compound, system, theory, remark, result
initially clean Si(100)-p(2×2) with buckled dimers after adsorption of 3.4 F atoms per nm², "reaction 1/2 F2(g) → F(surface), cell area 1.18 nm²", RPBE//r2SCAN+rVV10, r2SCAN+rVV10 missed its lab check on metals, "coverage-averaged reaction energy, 0 → this coverage -4.38 eV; mean reaction energy between 1.7 nm⁻² and this coverage -4.39 eV"
"TiO2(110) (rutile, initially clean) following 1:2 O-to-Cl exchange of 3.5 O/nm²", "reaction O(surface) + 2 HCl(g) → 2 Cl(surface) + H2O(g), cell area 1.15 nm²", rev-vdW-DF2//r2SCAN+rVV10, not checked against measurements; sensitive to the slab's thickness, "coverage-averaged reaction energy, 0 → this coverage -0.82 eV; mean reaction energy between 2.6 nm⁻² and this coverage -0.44 eV"